Calculated properties

r²SCAN+rVV10 run on polar orthorhombic (Pca21) ZrO2 with Cr on 18.8% of the cation sites and compensating vacancies on 4.69% of the O sites, stress-free, one quasi-random Zr26Cr6O61 cell (remark: the polar phase is strongly distorted) finished: calculated density = 5.732 g/cc, effective polar phonon frequency = 278 cm-1
rev-vdW-DF2 run on solid Ni(C4H7N2O2)2 (C4H7N2O2 has SMILES CC(=N[O-])C(C)=NO), molecular crystal, space group C2/c (remark: the crystal has an imaginary mode) finished: crystal density = 1.800 g/cc, unit cell dimension along the unique axis = 16.478 angstrom
r²SCAN+rVV10 run on wurtzite AlN with Sr on 25% of the cation sites and Zr on 25% of the cation sites, stress-free, one quasi-random Al24Sr12Zr12N48 cell finished: calculated density = 4.386 g/cc, effective polar optical phonon frequency in the plane normal to c = 455 cm-1, ω_eff,∥ of the polar phonons (∥ c) = 391 cm-1
r²SCAN+rVV10 run on Sn-doped tetragonal HfO2 (P42/nmc) with 25% of the cation sites substituted, no applied stress, one SQS realization with cell contents Hf24Sn8O64 (remark: the tetragonal cell is distorted, and is tetragonal only on average) finished: calculated density = 9.606 g/cc, effective polar phonon frequency = 199 cm-1
r²SCAN+rVV10 run on monoclinic HfO2, space group P21/c, with Al on 6.25% and Nb on 6.25% of cation sites, coherent with the (001) plane of the polar phase at -2% biaxial strain, in its own most stable orientation, one SQS supercell (Hf28Al2Nb2O64) finished: calculated density = 9.871 g/cc, effective polar phonon frequency = 356 cm-1
r²SCAN+rVV10 run on wurtzite Al0.67Sc0.33N alloyed with Zn and Ti at 4.17% and 4.17% of the cation sites, respectively, no applied stress, one SQS realization with cell contents Al28Sc16Ti2Zn2N48 finished: calculated density = 3.531 g/cc, effective polar optical phonon frequency in the plane normal to c = 603 cm-1, ω_eff,∥ of the polar phonons (∥ c) = 474 cm-1
r²SCAN+rVV10 run on Mg-doped, O-deficient tetragonal HfO2 (P42/nmc) with Mg on 3.12% of cation sites and compensating vacancies on 1.56% of O sites, coherent with the (001) plane of the polar phase at +1% biaxial strain, in its own most stable orientation, one SQS supercell (Hf31MgO63) (remark: the tetragonal cell is distorted, and is tetragonal only on average) finished: calculated density = 10.131 g/cc, effective polar phonon frequency = 252 cm-1
DFT (PBEsol) run on W65P35 in the amorphous state, quenched from the melt (remark: a learned potential made the glass) finished: mass per unit volume = 14.5 g/cc
r²SCAN+rVV10 run on Ba-doped polar orthorhombic HfO2 (Pca2₁) with Ba on 6.25% of cation sites and charge-compensating vacancies on 3.12% of O sites, no applied stress, one SQS realization with cell contents Hf30Ba2O62 finished: calculated density = 10.177 g/cc, effective polar phonon frequency = 297 cm-1
r²SCAN+rVV10 run on Er-doped polar orthorhombic ZrO2 (Pca2₁) with Er on 18.8% of cation sites and charge-compensating vacancies on 4.69% of O sites, no applied stress, one SQS realization with cell contents Zr26Er6O61 (remark: the polar phase is strongly distorted; a more distorted form of the stress-free polar phase is lower) finished: calculated density = 6.527 g/cc, effective polar phonon frequency = 257 cm-1
r²SCAN+rVV10 run on HfO2 in the tetragonal P42/nmc phase with 6.25% aluminum and 6.25% niobium substitution on the cation sublattice, no applied stress, one SQS realization with cell contents Hf28Al2Nb2O64 (remark: the tetragonal cell is distorted, and is tetragonal only on average) finished: calculated density = 9.799 g/cc
r²SCAN+rVV10 run on amorphous phase of Y2Si2O7 (remark: a learned potential made the glass) finished: ρ_m = 4.04 g/cc